First-principles data

RPBE on rescaled r2SCAN geometries gives an isolated 0.46 nm thick (111) slab of Mo in Im3̄m (5 monolayers, 300 K, transport along [12̄1]) (remark: not checked against measurements; very sensitive to the Fermi level) a ballistic conductance per unit width at E − E_F = -0.2 eV of 4.09 G₀/nm, a ballistic conductance per unit width at E − E_F = -0.1 eV of 4.59 G₀/nm, a ballistic conductance per unit width at E − E_F = +0.1 eV of 0.954 G₀/nm and a ballistic conductance per unit width at E − E_F = +0.2 eV of 1.27 G₀/nm.
r2SCAN+rVV10 predicts that Hf(OMe)4 adsorbed on dried amorphous SiO2, with strained, exposed Si and 1.4 free OH per nm² (adsorbed without dissociation, 0.69/nm²) (remark: one small patch, and a learned potential made the glass; the surface is metastable, as it has a lower form; at best metastable, as a reacted form is lower in r2SCAN+rVV10) has a Bader net charge on the adsorbed molecule or its fragments of -0.06 e and an adsorption-induced vacuum level shift of -1.24 eV.
r2SCAN ΔSCF on r2SCAN+rVV10 geometries predicts that an N atom (bonded to 2 C and Si, and to Hf of the surface) of intact adsorbed SiMe3(NMe2) on monoclinic HfO₂(1̄11) hydroxylated to 2.3 bridged and 2.3 terminal OH groups/nm² (0.76 nm⁻² coverage) (remark: its lab check passed, but had no case like this) has a N 1s binding energy (referenced to the vacuum level of the adsorbate-free surface, calibrated to one measured line) of 404.13 eV.
rev-vdW-DF2//r2SCAN+rVV10 predicts that the reaction Si2H6(g) → SiH3* + SiH3* (dissociative adsorption; the two halves go to facing atoms of two dimer rows) at whichever two nearby dimer atoms give the lowest path (bare Si and bare Si) on clean Si(001)-2×1, strained by −1.5% in its plane (2.29 nm² cell) (remark: not checked against measurements) has an adsorption energy prior to reaction, negative for binding of -0.60 eV and an E(product, best site found) − E(separated reactants) of -2.34 eV.
r2SCAN gives a free-standing 0.62 nm thick (111) film of Cu in Fm-3m (3 atomic layers, with 9 H atoms/nm² adsorbed in an ordered layer on the top face) (remark: not checked against measurements) a surface binding energy per adsorbed H atom with respect to ½ H₂ (negative if favourable, not ZPE-corrected) of -0.27 eV.
r2SCAN ΔSCF predicts that the vacancy–H complex (V_Sn–Hᵢ) in rutile O₂Sn in P4₂/mnm (charge -3, atom: O with 1 H at 0.99 Å and 2 Sn at 2.05 to 2.09 Å, 1.0 Å from the defect) (remark: such values missed their lab check) has an O 1s core-level shift (CLS) referenced to the ideal bulk crystal of 0.17 eV, an O 1s BE shift due to initial-state effects, relative to the perfect lattice of -0.55 eV and a final-state relaxation contribution to the O 1s BE shift from the perfect-lattice value of 0.72 eV.
B2GP-PLYP-D3(BJ)//ωB97X-D3(BJ) predicts that the gas-phase dissociative ionization e⁻ + InCl2(OEt) → InCl(OEt)⁺ + Cl + 2 e⁻ (remark: not checked against measurements) has a thermodynamic energy threshold E_thr at 0 K of 11.20 eV.
PW6B95-D3(BJ)//ωB97X-D3(BJ) gives the entrance-channel complex of the gas-phase Al(CH₃)₂Cl + OH → Al(CH₂)(CH₃)Cl + H₂O abstraction (in the doublet electronic state) (remark: not checked against measurements) an enthalpy relative to the separated reactants at 298 K of -221.7 kJ/mol.
CCSD(T)//PBE0-D3(BJ) gives the gas-phase reaction SiBr3N(CH3)2 → SiBr3NCH3 + CH3 an enthalpy of reaction at 298 K of 364.5 kJ/mol.
transition-state theory on optB88-vdW//r2SCAN+rVV10 (no better than guessing on published processes) gives the initial uptake of bis(ethylbenzene)molybdenum after the inhibitor ethanol (100 Pa; a full layer wherever it stays) on clean TiN(100) versus amorphous SiO₂ with a surface OH density of 4.1 per nm² (P_prec = 10 Pa) (remark: r2SCAN+rVV10 missed its lab check on sticking probabilities; first steps on ideal surfaces, not a film's selectivity; one patch of a glass that a learned potential made; the limits are for a further step that takes 1 s or no time; the slab has a lower form; this approach missed its lab check on selectivity; uptake on SiO2 is rough; uptake on TiN(100) is rough) a lower-bound log₁₀ uptake-rate ratio, TiN(100)/SiO₂, at 150 °C of -26.1, a lower-bound log₁₀ uptake-rate ratio, TiN(100)/SiO₂, at 250 °C of -20.0, a lower-bound log₁₀ uptake-rate ratio, TiN(100)/SiO₂, at 350 °C of -16.7, a log10 of the TiN(100)/SiO₂ uptake rate ratio, upper limit, at 150 °C of -22.9, a log10 of the TiN(100)/SiO₂ uptake rate ratio, upper limit, at 250 °C of -15.7 and a log10 of the TiN(100)/SiO₂ uptake rate ratio, upper limit, at 350 °C of -10.8.
ωB97M-V/SMD//B3LYP-D4 with no outer waters predicts that [Cu(C₂H₂N₃)₂]- in aqueous media (linear, singlet, ligand bound by 2 ring N; ligand, in any protonation state: 1,2,4-triazole) has a ligand ring N–Cu Wiberg bond order of 0.29.
r2SCAN-D4//ωB97X-D3(BJ) gives the gas-phase ion-pair formation e⁻ + RhCp(C2Me2)(CO) → RhCp(CO)⁻ + MeC≡CMe⁺ + e⁻ (C2Me2: 2-butyne) (remark: not checked against measurements) a thermodynamic energy threshold E_thr at 0 K of 9.40 eV.
scalar-relativistic r2SCAN predicts that a free pair of neutral rubidium and iridium atoms (lowest-lying state found, taken as positive with the positive pole at Ir) has an electric dipole moment μ(r = 1.4 Å) of 0.08 D, an electric dipole moment μ(r = 1.5 Å) of -0.45 D, an electric dipole moment μ(r = 1.6 Å) of -1.07 D, an electric dipole moment μ(r = 1.8 Å) of -2.45 D, an electric dipole moment μ(r = 2 Å) of -5.79 D and an electric dipole moment μ(r = 2.2 Å) of -6.53 D.
r2SCAN-D4//ωB97X-D3(BJ) gives the gas-phase dissociative ionization e⁻ + AlH(NiPr2) → Al(NiPr2) + H⁺ + 2 e⁻ (remark: not checked against measurements) a thermodynamic energy threshold E_thr at 0 K of 15.57 eV.
G0W0@r2SCAN + r2SCAN relaxation energies predicts that substitutional Ta on the B site (Ta_B) in cubic AsB (remark: spin-orbit coupling matters here, and is left out; less sure for a partly filled d or f shell; not converged with the cell's size; not checked against measurements) has a transition level ε(+1/0) measured from the VBM of 1.01 eV and an acceptor ionization energy (0/-1) of 1.32 eV.
r2SCAN+rVV10 predicts that polar orthorhombic (Pca21) Hf₀.₅Zr₀.₅O₂ with Lu on 12.5% of the cation sites and compensating vacancies on 3.12% of the O sites (unstressed, a single quasi-random Hf₁₄Zr₁₄Lu₄O₆₂ supercell, uniform P reversal in which polar and spacer layers trade places) has a transition-state cell volume normalised by the number of cation sites of 33.99 Å³ and a computed VBM–CBM gap (at the transition state) of 4.15 eV.